Calculated properties

compound	space group	system	method	quadrupole coupling eQVzz/h of ⁷⁵As [MHz]	net spin on the atom (in its Voronoi cell) [electrons]
zincblende gallium arsenide	F-43m, no. 216	native As interstitial (Asᵢ), charge 0, spin 1/2, about Cs symmetry, nucleus: As with 1 As at 2.38 Å and 3 Ga at 2.38 to 2.59 Å, part of the defect, 2.38 Å from the atom with the most spin	DD-PBE0 on HSE06 geometries	-121	0.218